Computed values

We ran DFT (PBEsol) on Np4SO3 in Pm-3m, no. 221 and found that its volumetric mass density is 13.98 g/cc, its mean nearest-neighbour distance is 2.481 Å, its lattice constant a is 4.962 Å, its mean S–neighbor distance (6 nearest neighbors) is 2.481 Å and its mean O–neighbor distance (6 nearest neighbors) is 2.481 Å.
When Ga substituting for Zr (6-fold site) in hexagonal ZrO in P-62m (1 in 18) is calculated with r2SCAN meta-GGA, the lattice constant a is 5.291 Å, the length of lattice vector c is 3.210 Å, the average nearest-neighbor distance at the 6-coordinate dopant site is 2.436 Å and the lattice volume change on a per-atom basis is 0.786 %.
When Ta4W5 in I4/mmm, no. 139 is calculated with r2SCAN meta-GGA, the DOS near EF (about ±0.4 eV) is 0.670 states/eV per atom.
When a (100)-oriented slab of Au8Ag3 (t_film ≈ 13 Å, surface ∥ parent {510}_cubic, outermost Au → Cu) is calculated with DFT (PBEsol), the DOS near EF (about ±0.2 eV) is 0.268 states/eV per atom.
We ran TASK on a neutral Pt monovacancy (VPt) (site 2 of 5) in ordered PtSe1.8Te0.2 in P1, no. 1 (30-atom supercell) and found that its DOS near EF (about ±0.4 eV) is 0.330 states/eV per atom.
We ran r2SCAN meta-GGA on Ta2Si3Ge in Amm2 and found that its DOS near EF (about ±0.4 eV) is 0.262 states/eV per atom and its alloy formation enthalpy from the I4/mmm parent compounds TaGe2 and TaSi2 is 16.38 meV per atom.
When Mg-site Li (LiMg) (site 2 of 3) in Ba2Mg4InGa3 in P-4m2, no. 115 (substitution level 1/16) is calculated with DFT (PBEsol), the energy of substitution is 0.4 eV.
We ran HSE06 hybrid DFT on a (10-10) slab of KCoCl3 in P6_3/mmc, no. 194 (film thickness 11.8 Å) and found that its ionization energy is 6.7 eV.
We ran HSE03 on the (110) surface of Y3ScAg2 in P4/mmm (5.0 Å film) (remark: doubtful: it includes the strain energy of another functional's geometry) and found that its surface formation energy is 0.9 J m-2.
We ran r2SCAN meta-GGA on Br substituting for Se (site 3 of 5) in TiSn4S5Se5 in P3m1 (1 in 15) (remark: doubtful: it includes the strain energy of another functional's geometry) and found that its energy of substitution is -0.1 eV.
When KNaPdS2 in Cmc2_1, no. 36 is calculated with r2SCAN meta-GGA (remark: doubtful), the hole effective mass (harmonic mean over directions) is 2.313 m_0.
When NbCoNi3Ag in R3m, no. 160 is calculated with r2SCAN meta-GGA, the atomic volume is 12 Å³ per atom.